Within r2SCAN, iridium diphosphide (space group P21/c) is found to have a main component V_zz of the EFG tensor at Ir of 20.8 ×10²¹ V/m², a (V_xx − V_yy)/V_zz at the Ir site of 0.75, an absolute value of the nuclear quadrupole coupling constant of iridium of 411 MHz and a highest nuclear quadrupole resonance frequency of iridium of 224 MHz. CrFe14Ir (space group Cmmm) was studied in r²SCAN+SOC, where its Ir orbital magnetic moment (spin quantization axis along b) equals 0.071 μ_B and its orbital moment per Ir atom (M ∥ c) equals 0.074 μ_B. Within r²SCAN with HSE06 band edges, a vacancy on the O sublattice in ordered Mg0.25Cd0.75O (space group P-43m) (at the chemical potential limit most favorable to the defect) (remark: further charges may be stable) is found to have a ΔH_f (E_F = E_VBM + E_g/2) of -0.42 eV. Cr2FeS3Se (space group Cm) was studied in r2SCAN, where its average Bader volume of Fe equals 10.9 Å3, its average Bader volume of Cr equals 9.7 Å3, its average Bader volume of Se equals 24.7 Å3 and its average Bader volume of S equals 22.8 Å3. C14 Co2Nb was studied in r²SCAN+SOC, where its orbital moment per Nb atom (M ∥ c) equals 0.017 μ_B and its orbital moment per Nb atom (M ∥ a) equals 0.006 μ_B. CrPdZr2 (space group P4/mmm) was studied in r2SCAN, where its Curie transition temperature equals 656 K, its mean-field estimate of the ordering temperature equals 921 K, its Curie-Weiss temperature θ_CW equals 921 K, its magnon energy bandwidth equals 667 meV, its spin-wave stiffness equals 1160 meV Å² and its exchange stiffness parameter equals 7.9 pJ/m. AuBa2Ge3Zn4 (space group P-4m2) was studied in r2SCAN, where its 12 component of the elastic stiffness tensor in Voigt notation equals 31.3 GPa and its 44 component of the elastic stiffness tensor in Voigt notation equals 14.5 GPa. The 193Ir Mössbauer spectrum of CoIrNi (space group C2/m) was studied in r2SCAN, where its Ir quadrupole splitting equals -1.16 mm/s, its main component V_zz of the EFG tensor at Ir equals -7.18 ×10²¹ V/m² and its (V_xx − V_yy)/V_zz at the Ir site equals 0.51. A vacancy on the Al sublattice in AlAsCdSe (space group R3m) was studied in HSE06, where its ε(+3/+1) − E_v equals 0.50 eV, its E_c − ε(+3/+1) equals 1.51 eV, its ε(+1/0) − E_v equals 0.98 eV and its E_c − ε(+1/0) equals 1.03 eV. C12H16N6O6 (space group P21/c) was studied in r²SCAN+rVV10 shifted to the HSE06 gap, where its Abbe number equals 9.4. Within r2SCAN, YIrAl4 (space group Cmcm) is found to have a main component V_zz of the EFG tensor at Ir of 11.8 ×10²¹ V/m², a (V_xx − V_yy)/V_zz at the Ir site of 0.45, an absolute value of the nuclear quadrupole coupling constant of iridium of 233 MHz and a highest nuclear quadrupole resonance frequency of iridium of 120 MHz. Within r²SCAN with HSE06 band edges, a Mn atom occupying a La lattice site in Ag5Ba2LaS6 (space group C2/m) (at the chemical potential limit most favorable to the defect) is found to have a ΔH_f (E_F = E_VBM + E_g/2) of 0.47 eV.